First-principles data

MgAg2GeSe4 (space group I-4, #82) by LDA -> calculated E_g^dir 0.369 eV
SnGe2O6 (space group P-31m, #162) by r2SCANh -> calculated E_g^dir 3.324 eV
Pb6SiO8 (space group F-43m, #216) by HSE -> calculated E_g^dir 3.478 eV, median optical transition energy E_med 6.803 eV
TiSnPtS6 (space group R3) by HSEsol+SOC -> calculated E_g^dir 1.746 eV